Calculated properties

DFT-PBEsol gives carbon interstitial at the Σ75 asymmetric grain boundary (3 -4 0)/(2 -11 10) in face-centered cubic copper, misorientation angle 52.2° (ML-potential energy ranking 64 of 70 (1 = lowest energy), solute loading 1.04 atoms per nm²) (remark: not checked against measurements; may depend on the cell's size) an E_seg relative to the most stable site in bulk Cu (negative if bound) of -0.28 eV.